Computed values

crystal & space group & functional & d$_{NN}$(Sc–Al) [Å] & d$_{NN}$(Sc–Sb) [Å] & nearest-neighbour Sc–Sc distance [Å] \\
\hline
Sc$_{10}$Al$_{3}$Sb$_{3}$ & No. 189 & DFT (r2SCAN) & 2.86 & 2.88 & 2.89 \\